GGA-PBE predicts that BiF3 (space group R-3) has a magnetization M of 0.00 Bohr magnetons per atom.
GGA-PBE predicts that hexagonal Laves phase YOs2 has a magnetization M of 0.00 Bohr magnetons per atom.
HSEsol gives CsAlI4 (space group I4_1/a) a magnetization M of 0.00 Bohr magnetons per atom.
vdW-DF3-opt2 predicts that chalcopyrite AgGaS2 (space group I-42d) has a magnetization M of 0.00 Bohr magnetons per atom.